Simulation summary

rev-vdW-DF2//r2SCAN+rVV10 run on OH-terminated a-MoO3 (4.1 OH/nm²) as a model for molybdenum native oxide, reaction [C4H9S]* + HfCl4 → Cl* + [C4H9S]HfCl3 at a full inhibitor layer of butanethiol (bound by BuSH + OH* → C4H9S* + H2O; 4.1 per nm²), A = 1.46 nm² per cell (remark: not checked against measurements; one patch of a glass that a learned potential made; the separated products may be too high) finished: reaction energy (from the separated reactants to the separated products) = 0.94 eV